First-principles data

- K3Zn2F7 (I4/mmm): MS0 ΔEf -2.62 eV/atom